ScMnIn$_{5}$ (P4/mmm) was studied in r²SCAN, where its formation energy equals -0.2 eV atom⁻¹.
RbMgScBr$_{6}$ (P$\bar{3}$1c) was studied in r2SCAN+rVV10, where its formation energy equals -1.9 eV atom⁻¹.